{"compound": "bare α-Al2O3 (0001) substrate", "system": "surface Al atom (bonded to 3 O, and to N of the adsorbate; 0.3 Å above the adsorbate-free surface's top heavy atom) beside intact adsorbed aniline, θ = 0.73 nm⁻²", "method": "HSE06 ΔSCF on r2SCAN+rVV10 geometries", "remark": "its calibration, in a metal, may not carry over", "Al 2p3/2 binding energy (referenced to the vacuum level of the adsorbate-free surface, calibrated to one measured line) [eV]": 78.36}